First-principles data

r2SCAN run on Cu2HfSe2S (space group P21/m) finished: directionally averaged hole effective mass (harmonic mean) = 0.440 m0, median optical excitation energy = 3.784 eV, mixing energy relative to Cu2HfS3 and Cu2HfSe3 in the P21/m structure = -6.629 meV atom⁻¹
optB88-vdW run on MgZnSe2 (space group Pna21) finished: directionally averaged hole effective mass (harmonic mean) = 0.408 m0
r2SCAN run on BaLaNO (space group R3m) finished: directionally averaged hole effective mass (harmonic mean) = 1.130 m0
PBEsol run on Zr2N2O (space group I4/mmm) (remark: doubtful) finished: directionally averaged hole effective mass (harmonic mean) = 0.741 m0
HSE06 run on SnSeO5 (space group C2/c) (remark: doubtful) finished: directionally averaged hole effective mass (harmonic mean) = 3.248 m0
r²SCAN+SOC run on PbCdZn2Se4 (space group I-4) finished: directionally averaged hole effective mass (harmonic mean) = 0.827 m0
mTASK run on LuAlH4F2 (space group I4/mmm) (remark: doubtful) finished: directionally averaged hole effective mass (harmonic mean) = 0.890 m0
vdW-DF2 run on V2Se3SH2 (space group Pm) finished: directionally averaged hole effective mass (harmonic mean) = 1.586 m0, median optical excitation energy = 2.878 eV, mixing energy relative to VSe2H and VS2H in the R3m structure = -0.917 meV atom⁻¹
r2SCAN run on Ga6In2As7Sb (space group Cm) finished: directionally averaged hole effective mass (harmonic mean) = 0.090 m0
PBEsol run on BaSr3Hf2Se8 (space group Pm) finished: directionally averaged hole effective mass (harmonic mean) = 1.146 m0
r²SCAN+D3(BJ)-ATM run on ZrS2Br2 (space group P-1), two-dimensional (2D) nanosheet, 1 monolayer finished: directionally averaged hole effective mass (harmonic mean) = 6.235 m0
PBEsol run on Sr5CaO6 (space group C2/m) finished: directionally averaged hole effective mass (harmonic mean) = 0.822 m0, G_Hill = 61.53 GPa, aggregate Young's modulus Y (VRH) = 152.2 GPa, Poisson's ratio ν_H in the Hill approximation = 0.237, longitudinal wave velocity of the polycrystalline aggregate = 6.041 km s⁻¹
r²SCAN+D4 run on InGa3Se4 (space group P2/m), sheet, 2 layers finished: directionally averaged hole effective mass (harmonic mean) = 2.927 m0
r²SCAN+D3(BJ) run on Ga2TeSe (space group C2/m) finished: directionally averaged hole effective mass (harmonic mean) = 0.311 m0
r2SCAN run on SrYAgSTe2 (space group Cmcm) finished: directionally averaged hole effective mass (harmonic mean) = 0.407 m0
rev-vdW-DF2 run on In5Ga3S8 (space group Cm) finished: directionally averaged hole effective mass (harmonic mean) = 0.273 m0, mixing energy relative to GaS and InS in the P63/mmc structure = 17.15 meV atom⁻¹
HSE06 run on K2Sr2STe2 (space group Immm) finished: directionally averaged hole effective mass (harmonic mean) = 0.486 m0
r²SCAN-L run on CdSn2O2Br2 (space group C2/m) finished: directionally averaged hole effective mass (harmonic mean) = 1.137 m0
SG4 run on InGeTe3 (space group P-31m), two-dimensional (2D) nanosheet, 2 layers thick (remark: doubtful) finished: directionally averaged hole effective mass (harmonic mean) = 0.213 m0
r²SCAN+rVV10 run on YTaO4 (space group Pmn21) (remark: doubtful) finished: directionally averaged hole effective mass (harmonic mean) = 3.736 m0
rVV10 run on ZrSe2Br2 (space group P-1) finished: directionally averaged hole effective mass (harmonic mean) = 1.277 m0, G_Hill = 13.72 GPa, aggregate Young's modulus Y (VRH) = 34.90 GPa, Poisson's ratio ν_H in the Hill approximation = 0.272
TM run on Ga5P2As2Sb (space group C2) finished: directionally averaged hole effective mass (harmonic mean) = 0.174 m0
r²SCAN+D3(BJ)-ATM run on CaOCl (space group C2/m) (remark: doubtful) finished: directionally averaged hole effective mass (harmonic mean) = 2.446 m0
PBEsol+D3 run on Ca4Cu3AgTe4F4 (space group I-42m) (remark: doubtful) finished: directionally averaged hole effective mass (harmonic mean) = 0.459 m0